α-quartz O2Si (P3_221, no. 154), Hg_Si, net spin 1 μB at charge -1 and 0 μB at charge -2, in a metastable form at charge -1 by DD-r2SCAN (remark: such values missed their lab check) → relaxation energy in charge state -1, from the equilibrium geometry of charge state -2 1.42 eV, electron–phonon coupling strength (Huang–Rhys factor) in charge state -1, from the geometry of charge state -2 78, effective phonon energy at charge -1, -1/-2 configuration coordinate 14 meV, relaxation energy in charge state -2, from the equilibrium geometry of charge state -1 1.66 eV, electron–phonon coupling strength (Huang–Rhys factor) in charge state -2, from the geometry of charge state -1 93, effective phonon energy at charge -2, -1/-2 configuration coordinate 15 meV
beta-N4Si3 (P6_3/m, no. 176), Pd_Si, net spin 2 μB at charge -2 and 1 μB at charge -3 by HISS (remark: such values missed their lab check) → relaxation energy in charge state -2, from the equilibrium geometry of charge state -3 1.05 eV, electron–phonon coupling strength (Huang–Rhys factor) in charge state -2, from the geometry of charge state -3 36, effective phonon energy at charge -2, -2/-3 configuration coordinate 24 meV, relaxation energy in charge state -3, from the equilibrium geometry of charge state -2 0.73 eV, electron–phonon coupling strength (Huang–Rhys factor) in charge state -3, from the geometry of charge state -2 27, effective phonon energy at charge -3, -2/-3 configuration coordinate 21 meV
baddeleyite (O2Zr), Ge_Zr, net spin 1 μB at charge -1 and 0 μB at charge -2 by DD-r2SCAN (remark: one charge is never the lowest (negative U); such values missed their lab check) → relaxation energy in charge state -1, from the equilibrium geometry of charge state -2 1.20 eV, electron–phonon coupling strength (Huang–Rhys factor) in charge state -1, from the geometry of charge state -2 22, effective phonon energy at charge -1, -1/-2 configuration coordinate 50 meV, relaxation energy in charge state -2, from the equilibrium geometry of charge state -1 1.15 eV, electron–phonon coupling strength (Huang–Rhys factor) in charge state -2, from the geometry of charge state -1 22, effective phonon energy at charge -2, -1/-2 configuration coordinate 46 meV
wurtzite GaN (P6_3mc, no. 186), Ru_Ga, net spin 1 μB at charge +2 and 0 μB at charge +1 by r²SCAN (remark: such values missed their lab check) → relaxation energy in charge state +2, from the equilibrium geometry of charge state +1 0.40 eV, electron–phonon coupling strength (Huang–Rhys factor) in charge state +2, from the geometry of charge state +1 6.9, effective phonon energy at charge +2, +2/+1 configuration coordinate 47 meV, relaxation energy in charge state +1, from the equilibrium geometry of charge state +2 0.42 eV, electron–phonon coupling strength (Huang–Rhys factor) in charge state +1, from the geometry of charge state +2 7.2, effective phonon energy at charge +1, +2/+1 configuration coordinate 49 meV
4H-CSi, Cl_C, on the hexagonal site of C, net spin 1 μB at charge 0 and 0 μB at charge -1 by HSE06 (remark: such values missed their lab check) → relaxation energy in charge state 0, from the equilibrium geometry of charge state -1 0.55 eV, electron–phonon coupling strength (Huang–Rhys factor) in charge state 0, from the geometry of charge state -1 8.7, effective phonon energy at charge 0, 0/-1 configuration coordinate 58 meV, relaxation energy in charge state -1, from the equilibrium geometry of charge state 0 0.44 eV, electron–phonon coupling strength (Huang–Rhys factor) in charge state -1, from the geometry of charge state 0 6.7, effective phonon energy at charge -1, 0/-1 configuration coordinate 60 meV
baddeleyite-type HfO2, N_O, on the O site with 3 Hf neighbours at a mean 2.08 Å, net spin 1 μB at charge +6 and 0 μB at charge +5, in a metastable form at charge +5 by DD-r2SCAN (remark: it has rearranged away from the named sites; an unsure charge correction; such values missed their lab check) → relaxation energy in charge state +6, from the equilibrium geometry of charge state +5 1.71 eV, electron–phonon coupling strength (Huang–Rhys factor) in charge state +6, from the geometry of charge state +5 53, effective phonon energy at charge +6, +6/+5 configuration coordinate 29 meV, relaxation energy in charge state +5, from the equilibrium geometry of charge state +6 1.97 eV, electron–phonon coupling strength (Huang–Rhys factor) in charge state +5, from the geometry of charge state +6 51, effective phonon energy at charge +5, +6/+5 configuration coordinate 36 meV
GaInO4Zn (P2/m, no. 10), Pt_Ga, with its cations ordered, net spin 1 μB at charge 0 and 0 μB at charge -1 by DD-r2SCAN (remark: such values missed their lab check) → relaxation energy in charge state 0, from the equilibrium geometry of charge state -1 1.29 eV, electron–phonon coupling strength (Huang–Rhys factor) in charge state 0, from the geometry of charge state -1 35, effective phonon energy at charge 0, 0/-1 configuration coordinate 33 meV, relaxation energy in charge state -1, from the equilibrium geometry of charge state 0 1.26 eV, electron–phonon coupling strength (Huang–Rhys factor) in charge state -1, from the geometry of charge state 0 47, effective phonon energy at charge -1, 0/-1 configuration coordinate 23 meV
diamond cubic Si (Fd-3m, no. 227), Re_i, net spin 1 μB at charge 0 and 2 μB at charge -1 by r²SCAN (remark: the spin is unsure; such values missed their lab check) → relaxation energy in charge state 0, from the equilibrium geometry of charge state -1 0.02 eV, electron–phonon coupling strength (Huang–Rhys factor) in charge state 0, from the geometry of charge state -1 0.68, effective phonon energy at charge 0, 0/-1 configuration coordinate 29 meV, relaxation energy in charge state -1, from the equilibrium geometry of charge state 0 0.02 eV, electron–phonon coupling strength (Huang–Rhys factor) in charge state -1, from the geometry of charge state 0 0.66, effective phonon energy at charge -1, 0/-1 configuration coordinate 29 meV
bixbyite In2O3 (Ia-3), vacancy of In, on the In site with 6 O neighbours at a mean 2.19 Å, net spin 3 μB at charge +2 and 2 μB at charge +1 by HSE06 (remark: the same atoms are lower as another defect; the spin is unsure; such values missed their lab check) → relaxation energy in charge state +2, from the equilibrium geometry of charge state +1 0.88 eV, electron–phonon coupling strength (Huang–Rhys factor) in charge state +2, from the geometry of charge state +1 28, effective phonon energy at charge +2, +2/+1 configuration coordinate 27 meV, relaxation energy in charge state +1, from the equilibrium geometry of charge state +2 1.09 eV, electron–phonon coupling strength (Huang–Rhys factor) in charge state +1, from the geometry of charge state +2 31, effective phonon energy at charge +1, +2/+1 configuration coordinate 31 meV
zircon-type HfO4Si, V_Si, net spin 1 μB at charge -3 and 0 μB at charge -4, in a metastable form at charge -3 by HISS (remark: one charge is never the lowest (negative U); an unsure charge correction; such values missed their lab check) → relaxation energy in charge state -3, from the equilibrium geometry of charge state -4 1.35 eV, electron–phonon coupling strength (Huang–Rhys factor) in charge state -3, from the geometry of charge state -4 39, effective phonon energy at charge -3, -3/-4 configuration coordinate 29 meV, relaxation energy in charge state -4, from the equilibrium geometry of charge state -3 1.59 eV, electron–phonon coupling strength (Huang–Rhys factor) in charge state -4, from the geometry of charge state -3 43, effective phonon energy at charge -4, -3/-4 configuration coordinate 32 meV
beta-Ga2O3, Te_O, on the O site with 3 Ga neighbours at a mean 1.91 Å, net spin 1 μB at charge +3 and 0 μB at charge +2 by r²SCAN (remark: one charge is never the lowest (negative U); such values missed their lab check) → relaxation energy in charge state +3, from the equilibrium geometry of charge state +2 0.97 eV, electron–phonon coupling strength (Huang–Rhys factor) in charge state +3, from the geometry of charge state +2 37, effective phonon energy at charge +3, +3/+2 configuration coordinate 20 meV, relaxation energy in charge state +2, from the equilibrium geometry of charge state +3 1.02 eV, electron–phonon coupling strength (Huang–Rhys factor) in charge state +2, from the geometry of charge state +3 41, effective phonon energy at charge +2, +3/+2 configuration coordinate 19 meV
sapphire (Al2O3), Ga_Al, net spin 1 μB at charge -1 and 0 μB at charge -2 by HISS (remark: one charge is never the lowest (negative U); such values missed their lab check) → relaxation energy in charge state -1, from the equilibrium geometry of charge state -2 1.83 eV, electron–phonon coupling strength (Huang–Rhys factor) in charge state -1, from the geometry of charge state -2 39, effective phonon energy at charge -1, -1/-2 configuration coordinate 41 meV, relaxation energy in charge state -2, from the equilibrium geometry of charge state -1 1.82 eV, electron–phonon coupling strength (Huang–Rhys factor) in charge state -2, from the geometry of charge state -1 39, effective phonon energy at charge -2, -1/-2 configuration coordinate 41 meV